Relaxed structures from a DFT study of the gas-phase reaction Ru(chd)(CO)2 + cyclo[NHSiH2NHSiH2] → RuH(cyclo[NSiH2NHSiH2])(chd)(CO)2; second reactant: a molecular model of a silazane ring of two Si, surface modeled: silicon nitride, chd: 1,3-cyclohexadiene

They can include metastable forms and fragments. Learned potentials proposed many of the starting structures.

A free molecule (8 C, 14 H, 2 N, 2 O, 1 Ru and 2 Si atoms, singlet), relaxed in ωB97X-D3(BJ):
29
pbc="F F F"
Ru -0.075 0.107 -0.816
C 1.123 0.337 1.058
H 1.4 -0.626 1.487
C -0.21 0.887 1.298
H -0.94 0.283 1.837
C -0.574 2.04 0.64
H -1.622 2.352 0.679
C 0.446 3.092 0.251
H 0.089 3.663 -0.618
H 0.482 3.816 1.084
C 1.857 2.515 -0.007
H 2.579 2.95 0.705
H 2.22 2.799 -1.006
C 1.935 1.01 0.163
H 2.868 0.531 -0.151
C 0.531 -1.245 -1.957
O 0.881 -2.102 -2.621
C 0.162 1.449 -2.127
O 0.237 2.214 -2.974
H -1.49 0.02 -1.538
N -0.82 -1.582 0.178
Si -2.288 -2.413 -0.134
H -2.613 -2.63 -1.575
H -3.526 -1.843 0.483
N -1.645 -3.806 0.696
H -2.073 -4.597 1.141
Si -0.171 -2.943 0.993
H 1.07 -3.521 0.388
H 0.166 -2.756 2.443
